DFT results

We ran r2SCAN on the N_O-Al_La associate in A-lanthanum(III) oxide (charge +2, at a 4-fold site of O, C1 symmetry, local vibrational mode: the 4th highest of 5) and found that its fraction of the mode's kinetic energy localized on the defect's Al atom is 0.30, its KE(O)/KE(mode) for O at 1.78 Å from defect Al (higher ratio of 2 such atoms) is 0.24, its proportion of the vibrational mode's kinetic energy carried by an O neighbour 1.78 Å away from the Al of the defect (lesser share of 2 such neighbours) is 0.22, its squared amplitude of the normalised mass-weighted eigenvector on one O atom at a distance of 1.79 Å from the defect Al is 0.15 and its angle of the mode eigenvector to the crystallographic c axis at the defect's aluminum atom is 60 °.
We ran PBEsol on the band of the O-H stretch of OH bonded to two Zr (one mode per cell) at the reacting site before the step O-H* + SiMe3(NMe2) → O-SiMe3* + HNMe2 on hydroxylated monoclinic ZrO2(001), with 7.5 bridging OH per nm² (1.1 nm² cell) and found that its ⟨d⟩ of the stretching bonds is 0.972 Å.
We ran RPBE//rev-vdW-DF2 on RuAl(110), Al/Ru-terminated: cyclo[C(CH2CH2)CHCHCHCH]* → cyclo[C(CHCH2)CHCHCHCH]* + H* (remark: not checked against measurements) and found that its reaction energy at infinite separation of the adsorbed species is -0.57 eV.
We ran HSE06 on the Li_i-Au_Si associate in c-silicon (charge -1, spin 1/2, about C1 symmetry, nucleus: Si with 4 Si at 2.36 to 2.37 Å, 5.85 Å from the atom with the most spin) (remark: the isotropic part lacks core polarization) and found that its ²⁹Si a_iso is -24.4 MHz and its ²⁹Si dipolar hyperfine coupling T (A∥ = a_iso + 2T) is -3.84 MHz.
We ran HSEsol on the Sc_Si-Be_Si associate in 4H-silicon carbide (most stable configuration of each charge state) (remark: not checked against measurements) and found that its lowest eigenvalue of the elastic dipole tensor in charge state 0 (positive for lattice expansion) is -3.4 eV, its second-largest principal component of the elastic dipole tensor for charge state 0 (positive if the defect expands the lattice) is 11.0 eV and its maximum eigenvalue of the elastic dipole tensor Pij for q = 0 (positive = expansive) is 20.1 eV.
We ran HSE06 on r²SCAN+rVV10 geometries on monoclinic (P21/c) HfO2 with La on 6.25% of the cation sites and compensating vacancies on 1.56% of the O sites (clamped to the polar phase's (001) plane at +1% biaxial strain, in its own lowest orientation, one quasi-random Hf30La2O63 cell) (remark: not checked against measurements) and found that its energy difference from the polar Pca2_1 film, E − E_film(Pca2_1) is -33.2 meV per formula unit.
When the reaction TiBr4(g) + 2 (CH3)3CNH2(g) → TiN(s) + CH3C(CH2)CH3(g) + CH3C(CH3)NH(g) + 4 HBr(g) + CH3(g) is calculated with RPBE//rev-vdW-DF2 (remark: this method missed its lab check, putting depositions too far uphill), the ΔEel for the reaction is 5.40 eV, the Gibbs free energy change at 200 °C for gaseous reactants and products each at 1 bar is 1.87 eV, the Gibbs free energy change at 300 °C for gaseous reactants and products each at 1 bar is 1.29 eV and the Gibbs free energy change at 400 °C for gaseous reactants and products each at 1 bar is 0.71 eV.
When CH3O adsorbed on Ru(0001) with a precoverage of 2.9 PF3 nm⁻² (lateral cell area: 1.02 nm²) is calculated with r²SCAN+rVV10//rev-vdW-DF2 (remark: the same calculation in rev-vdW-DF2 missed its lab check on clean surfaces), the formation energy E_f with respect to gaseous CH4, H2O and H2 is 0.32 eV and the adsorption energy penalty vs. the clean surface (positive = weaker binding) is 0.00 eV.
When Ga on As's site in zinc-blende GaAs [F-43m] (net spin 0 μB at charge 0 and 1 μB at charge -1) is calculated with DD-r²SCAN (remark: the spin is unsure; such values missed their lab check), the vertical emission energy for recombination of a conduction band electron with the defect in charge state 0 is 0.65 eV, the vertical photoionisation energy for electron release from charge state -1 is 1.09 eV, the Eem for hole capture at q = -1 (vertical, if radiative) is 0.26 eV and the vertical optical ionization energy, hole to the valence band, initial charge state 0 is 0.70 eV.
When the band of the Si-O stretch of OH bonded to Si (mixed with the bend of OH bonded to Si; motion of the slab's own bonds; the higher in wavenumber of 2 such; one mode per cell) at the reacting site before the step O-SiHCl2* + H2O → O-SiHCl(OH)* + HCl (earlier: SiHCl3 binds at O-H and loses Cl as HCl) on a-SiO2 with 4.1 surface OH sites per nm² (A_cell = 1.5 nm²) is calculated with PBEsol (remark: one small patch, and a learned potential made the glass), the ⟨d⟩ of the stretching bonds is 1.601 Å.
We ran DD-PBE0 on HSE06 geometries on the point defect Co_Ti in tetragonal strontium titanium oxide [#140] (charge -1, spin 2, about C1 symmetry, nucleus: Ti with 6 O at 1.87 to 2.04 Å, 3.88 Å from the atom with the most spin) (remark: not checked against measurements; the ground state is unsure; some of the distortion may be the host's own) and found that its ⁴⁷Ti QCC is -13.6 MHz.
We ran r2SCAN on the recoil ejection of MoCl2 from the surface of molybdenum (110) (clean starting surface, added chlorine coverage 7.2 nm⁻²) (kick along the outward normal to the group MoCl2 as a whole with ligands that it shared with its neighbours, which has 10 Mo-Mo and 4 Cl-Mo bonds to the surface and whose Mo lies 1.90 Å below the highest atom, 0.84 nm² cell at 0 K) and found that its mean Mo-Mo anchoring bond length, pre-kick is 2.90 Å, its ⟨d(Cl-Mo)⟩ to the surface before the kick is 2.52 Å, its mean molybdenum-chlorine bond length within the group before the kick is 2.67 Å, its Σq_Bader of the group before the kick is -0.92 e, its Bader partial charge on the recoil molybdenum atom before it is kicked is 0.24 e and its mean partial charge from Bader analysis on the molybdenum attached to it before momentum transfer is 0.16 e.